First-principles data

ωB97M-V//ωB97X-D3(BJ) gives the gas-phase ion-pair formation e⁻ + W(CO)4(SMe2) → W(CO)3(SMe2)⁻ + CO⁺ + e⁻ (remark: not checked against measurements) a thermochemical threshold energy at 0 K of 14.91 eV.
DFT (r2SCAN) predicts that wurtzite AlN with B on 8.33% of the cation sites, with the dopants filling whole columns along c (stress-free, Al44B4N48 cell, uniform polarization reversal through the layered hexagonal structure) (remark: the same calculation in r2SCAN+rVV10 missed its lab check; real films switch at far lower fields) has an intrinsic coercive field from the path's steepest slope (forward) of 37.6 MV/cm and an intrinsic coercive field from the path's steepest slope (backward) of 37.6 MV/cm.
DFT-PBEsol gives the band of the antisymmetric C-H stretch of CH3 bonded to C (5 modes per cell) at the reacting site before the step O-H* + O-Hf(NEtMe)3* → (O)2Hf(NEtMe)2* + HNEtMe (earlier: Hf(NEtMe)4 binds at O-H and loses NEtMe as HNEtMe) on amorphous SiO2 with 4.1 OH per nm² (1.5 nm² cell) (remark: one small patch, and a learned potential made the glass) a mean length of the stretching bonds of 1.103 Å.
hybrid DFT (HSE06) gives N on O's site in amorphous In-Ga-Zn oxide (In:Ga:Zn = 1:1:2) (mean over 3 sites with 2 Ga + 1 Zn around the replaced O) (remark: a learned potential made the glass; not checked against measurements, and a related check on crystals missed) a reaction energy of filling the O vacancy (negative if favourable) (from ½N2, charge +2 when empty and -1 when filled, Fermi level at the conduction band minimum) of -0.23 eV.
B2GP-PLYP-D3(BJ)//ωB97X-D3(BJ) predicts that the gas-phase dissociative electron attachment e⁻ + Pd(acac) → Pd + acac⁻ (acac: acetylacetonato) (remark: not checked against measurements) has a thermochemical threshold energy at 0 K of -0.18 eV.
HSE06 on r²SCAN geometries gives a Ga atom (neighbours O at 1.81, 1.81 and 1.86 Å; nearest metal Ga at 3.16 Å; 1.88 Å from the defect) with the most spin in its sphere at an O vacancy (charge +1; the missing O was bonded to 2 In and 1 Ga; nearest metals In at 1.7 Å, Ga at 1.9 Å, In at 2.3 Å, Ga at 3.7 Å and Ga at 3.7 Å) in InGaZnO4 in the amorphous phase (remark: not checked against measurements; a learned potential made the glass; this method's Ga and In couplings were 30 to 70% too small in two measured radicals; the isotropic part lacks core polarization; this form is never the stable one in HSE06) an isotropic ⁶⁹Ga hyperfine coupling of 809 MHz, a principal ⁶⁹Ga hyperfine value (smallest in size) of 760 MHz, a principal ⁶⁹Ga hyperfine value (middle in size) of 762 MHz and a principal ⁶⁹Ga hyperfine value (largest in size) of 905 MHz.
rev-vdW-DF2 with spin-orbit coupling predicts that monolayer H-MoTe2 on a polar monolayer of CuInP2S6 (√3×√3 on 1×1 cells, rotated by 30°, the polar layer strained to fit, the polar layer's dipole towards H-MoTe2, which lies on its side with the Cu) (remark: not checked against measurements) has a valence band offset (H-MoTe2's edge minus the polar layer's) of 0.950 eV, a valence band edge of H-MoTe2 relative to the vacuum below the polar layer of -5.535 eV, a conduction band offset (H-MoTe2's edge minus the polar layer's) of 0.187 eV and a conduction band edge of H-MoTe2 relative to the vacuum below the polar layer of -4.519 eV.
rev-vdW-DF2 predicts that H adatom on the Mo(110) surface with an initial B areal density of 24.0 nm⁻² (A = 1.75 nm²) (remark: this method missed its lab check on clean surfaces; the search may have missed a lower arrangement of the layer) has a formation energy (against H2(g)) of -0.76 eV.